{"compound": "MnCoSi2", "space_group": "P21", "method": "r2SCAN", "largest atomic moment [μB]": 1.79, "magnetisation [T]": 0.54, "size of the spin polarisation at Fermi level [%]": 68, "lead of parallel spins over the best other order [meV per magnetic atom]": 17}
{"compound": "Ga2ZrI6", "space_group": "R-3", "method": "r²SCAN+D4", "magnetic moment [μB per atom]": 0.00}
{"compound": "LaPr15I16O80", "space_group": "C2", "method": "r2SCAN", "density [g/cm³]": 5.52, "energy above competing phases [meV/atom]": 58}
{"compound": "BaLa2MgO5", "space_group": "Immm", "method": "HSE06", "computed least direct gap [eV]": 4.27}
{"compound": "MgWRu2", "space_group": "Fm-3m", "method": "r2SCAN", "bulk modulus [GPa]": 246}
{"compound": "zinc carbodiimide (ZnCN2)", "space_group": "R-3m", "method": "r2SCAN", "formation energy [eV per atom]": -0.10}
{"compound": "HfVIr", "space_group": "Cmcm", "system": "(130) surface", "method": "r2SCAN", "surface energy [J/m²]": 2.62}
{"compound": "CdAlSbS", "space_group": "R3m", "method": "r2SCAN", "remark": "no self-trapped carrier was found", "hole self-trapping energy [eV]": 0.00}
{"compound": "LuBi3Nb12O36", "space_group": "Cm", "method": "r²SCANh", "formation energy [eV per atom]": -2.73}
{"compound": "Lu3PdAl3Ge2", "space_group": "P-62m", "method": "r²SCAN+rVV10", "magnetic moment [μB per atom]": 0.00}
{"compound": "tungsten diphosphide (WP2)", "space_group": "Cmc21", "system": "spin polarisation off", "method": "r²SCAN+rVV10", "density [g/cm³]": 9.26, "cohesive energy [eV/atom]": 5.59, "states at Fermi level [per eV per atom]": 0.176, "experimental value": "WP2 (MoP2 type, Cmc21): density = 9.17 g/cm³"}
{"compound": "Li3Tm4Te8(0001) surface", "space_group": "P-3m1", "method": "r²SCAN+rVV10", "work function [eV]": 4.32}
{"compound": "Sc3ZnN", "space_group": "Pm-3m", "method": "r2SCAN", "formation energy [eV per atom]": -1.10}
{"compound": "TaTe5", "space_group": "Cmcm", "system": "(021) surface", "method": "r2SCAN", "surface energy [J/m²]": 0.08}
{"compound": "SbAsTeSe2", "space_group": "R3m", "method": "HSE06", "computed least direct gap [eV]": 0.48, "computed band gap with spin-orbit coupling [eV]": 0.32}
{"compound": "CuIn8As7S32", "space_group": "I-4", "method": "r²SCAN+rVV10", "density [g/cm³]": 3.53, "energy above competing phases [meV/atom]": 156, "cohesive energy [eV/atom]": 3.27}
{"compound": "scheelite calcium wolframate(001) surface", "method": "r2SCAN", "adsorption energy of whole H2 in r2SCAN [eV]": -0.11}
{"compound": "TiZn2Ga", "space_group": "P4/mmm", "method": "r2SCAN", "computed band gap [eV]": 0.00}
{"compound": "Sr4Nb4O11N", "space_group": "P4/m", "system": "no spin", "method": "r2SCAN", "volume [Å³ per atom]": 13.1}
{"compound": "RbNaPrNbO5", "space_group": "P4/nmm", "method": "r2SCAN", "remark": "4f moments left out", "magnetic moment [μB per atom]": 0.00}
{"compound": "h-indium manganite", "space_group": "P63cm", "method": "r2SCAN", "volume [Å³ per atom]": 11.5}
{"compound": "barium metaniobate (BaNb2O6)", "space_group": "Pbam", "system": "(010) surface, same facet, different termination", "method": "r2SCAN", "surface energy [J/m²]": 1.24}
{"compound": "Mg4VO5", "space_group": "I4/m", "method": "r²SCAN+rVV10", "magnetic moment [μB per atom]": 0.00}
{"compound": "Pb3SnTe4", "space_group": "Pm-3m", "method": "HSE06", "computed band gap [eV]": 0.38}